Computed values

binary-encounter-Bethe (BEB) theory on G0W0 levels//ωB97X-D3(BJ) gives gaseous VOBr2 (name: dibromooxovanadium) (remark: not checked against measurements) a total electron-impact ionization cross section Q_ion(12 eV) of 0.314 Å², a total electron-impact ionization cross section Q_ion(15 eV) of 2.27 Å², a total electron-impact ionization cross section Q_ion(20 eV) of 5.45 Å², a total electron-impact ionization cross section Q_ion(30 eV) of 9.35 Å², a total electron-impact ionization cross section Q_ion(50 eV) of 12.3 Å² and a total electron-impact ionization cross section Q_ion(70 eV) of 12.8 Å². binary-encounter-Bethe (BEB) theory on G0W0 levels//ωB97X-D3(BJ) predicts that gaseous CH2=CHCN (name: acrylonitrile) (remark: not checked against measurements) has a total electron-impact ionization cross section Q_ion(12 eV) of 0.0892 Å², a total electron-impact ionization cross section Q_ion(15 eV) of 0.697 Å², a total electron-impact ionization cross section Q_ion(20 eV) of 2.34 Å², a total electron-impact ionization cross section Q_ion(30 eV) of 4.96 Å², a total electron-impact ionization cross section Q_ion(50 eV) of 7.31 Å² and a total electron-impact ionization cross section Q_ion(70 eV) of 7.91 Å². binary-encounter-Bethe (BEB) theory on G0W0 levels//ωB97X-D3(BJ) gives gaseous TiCl4(NH3) (name: amminetetrachlorotitanium) (remark: not checked against measurements) a total electron-impact ionization cross section Q_ion(12 eV) of 0.345 Å², a total electron-impact ionization cross section Q_ion(15 eV) of 3.17 Å², a total electron-impact ionization cross section Q_ion(20 eV) of 8.12 Å², a total electron-impact ionization cross section Q_ion(30 eV) of 14.6 Å², a total electron-impact ionization cross section Q_ion(50 eV) of 19.7 Å² and a total electron-impact ionization cross section Q_ion(70 eV) of 20.6 Å². binary-encounter-Bethe (BEB) theory on G0W0 levels//ωB97X-D3(BJ) predicts that gaseous GaF2I (name: difluoroiodogallium) (remark: not checked against measurements) has a total electron-impact ionization cross section Q_ion(12 eV) of 0.284 Å², a total electron-impact ionization cross section Q_ion(15 eV) of 1.30 Å², a total electron-impact ionization cross section Q_ion(20 eV) of 3.38 Å², a total electron-impact ionization cross section Q_ion(30 eV) of 6.27 Å², a total electron-impact ionization cross section Q_ion(50 eV) of 8.78 Å² and a total electron-impact ionization cross section Q_ion(70 eV) of 9.48 Å². binary-encounter-Bethe (BEB) theory on G0W0 levels//ωB97X-D3(BJ) gives gaseous AlMe2(OAc) (name: (acetato)dimethylaluminium) (remark: not checked against measurements) a total electron-impact ionization cross section Q_ion(12 eV) of 0.349 Å², a total electron-impact ionization cross section Q_ion(15 eV) of 1.82 Å², a total electron-impact ionization cross section Q_ion(20 eV) of 5.53 Å², a total electron-impact ionization cross section Q_ion(30 eV) of 11.1 Å², a total electron-impact ionization cross section Q_ion(50 eV) of 15.7 Å² and a total electron-impact ionization cross section Q_ion(70 eV) of 16.8 Å². binary-encounter-Bethe (BEB) theory on G0W0 levels//ωB97X-D3(BJ) gives gaseous MnOBr (name: bromooxomanganese) (remark: not checked against measurements; spin-contaminated) a total electron-impact ionization cross section Q_ion(12 eV) of 0.362 Å², a total electron-impact ionization cross section Q_ion(15 eV) of 1.69 Å², a total electron-impact ionization cross section Q_ion(20 eV) of 3.82 Å², a total electron-impact ionization cross section Q_ion(30 eV) of 6.50 Å², a total electron-impact ionization cross section Q_ion(50 eV) of 8.65 Å² and a total electron-impact ionization cross section Q_ion(70 eV) of 9.14 Å². binary-encounter-Bethe (BEB) theory on G0W0 levels//ωB97X-D3(BJ) gives gaseous GaBr3(NHMe2) (name: tribromo(dimethylamine)gallium) (remark: not checked against measurements) a total electron-impact ionization cross section Q_ion(12 eV) of 1.47 Å², a total electron-impact ionization cross section Q_ion(15 eV) of 4.95 Å², a total electron-impact ionization cross section Q_ion(20 eV) of 10.6 Å², a total electron-impact ionization cross section Q_ion(30 eV) of 17.8 Å², a total electron-impact ionization cross section Q_ion(50 eV) of 23.2 Å² and a total electron-impact ionization cross section Q_ion(70 eV) of 23.9 Å². binary-encounter-Bethe (BEB) theory on G0W0 levels//ωB97X-D3(BJ) gives gaseous TaCl5 (name: tantalum pentachloride) (remark: not checked against measurements) a total electron-impact ionization cross section Q_ion(12 eV) of 0.152 Å², a total electron-impact ionization cross section Q_ion(15 eV) of 2.57 Å², a total electron-impact ionization cross section Q_ion(20 eV) of 8.01 Å², a total electron-impact ionization cross section Q_ion(30 eV) of 14.9 Å², a total electron-impact ionization cross section Q_ion(50 eV) of 20.1 Å² and a total electron-impact ionization cross section Q_ion(70 eV) of 21.0 Å². binary-encounter-Bethe (BEB) theory on G0W0 levels//ωB97X-D3(BJ) predicts that gaseous SiMe2(OMe)2 (name: dimethoxydimethylsilane) (remark: not checked against measurements) has a total electron-impact ionization cross section Q_ion(12 eV) of 0.316 Å², a total electron-impact ionization cross section Q_ion(15 eV) of 1.83 Å², a total electron-impact ionization cross section Q_ion(20 eV) of 5.96 Å², a total electron-impact ionization cross section Q_ion(30 eV) of 12.2 Å², a total electron-impact ionization cross section Q_ion(50 eV) of 17.5 Å² and a total electron-impact ionization cross section Q_ion(70 eV) of 18.8 Å². binary-encounter-Bethe (BEB) theory on G0W0 levels//ωB97X-D3(BJ) predicts that gaseous GaH2Me (name: dihydrido(methyl)gallium) (remark: not checked against measurements) has a total electron-impact ionization cross section Q_ion(12 eV) of 0.294 Å², a total electron-impact ionization cross section Q_ion(15 eV) of 1.10 Å², a total electron-impact ionization cross section Q_ion(20 eV) of 2.90 Å², a total electron-impact ionization cross section Q_ion(30 eV) of 5.22 Å², a total electron-impact ionization cross section Q_ion(50 eV) of 7.01 Å² and a total electron-impact ionization cross section Q_ion(70 eV) of 7.34 Å². binary-encounter-Bethe (BEB) theory on G0W0 levels//ωB97X-D3(BJ) gives gaseous GeH3(OiPr) (name: isopropoxygermane) (remark: not checked against measurements) a total electron-impact ionization cross section Q_ion(12 eV) of 0.255 Å², a total electron-impact ionization cross section Q_ion(15 eV) of 1.70 Å², a total electron-impact ionization cross section Q_ion(20 eV) of 5.14 Å², a total electron-impact ionization cross section Q_ion(30 eV) of 10.2 Å², a total electron-impact ionization cross section Q_ion(50 eV) of 14.2 Å² and a total electron-impact ionization cross section Q_ion(70 eV) of 15.0 Å². binary-encounter-Bethe (BEB) theory on Hartree-Fock orbitals with an ωB97M-V threshold predicts that gaseous ScCl3(thf) (name: trichloro(tetrahydrofuran)scandium) (remark: not checked against measurements) has a total electron-impact ionization cross section Q_ion(12 eV) of 0.163 Å², a total electron-impact ionization cross section Q_ion(15 eV) of 2.50 Å², a total electron-impact ionization cross section Q_ion(20 eV) of 7.56 Å², a total electron-impact ionization cross section Q_ion(30 eV) of 14.8 Å², a total electron-impact ionization cross section Q_ion(50 eV) of 21.1 Å² and a total electron-impact ionization cross section Q_ion(70 eV) of 22.5 Å².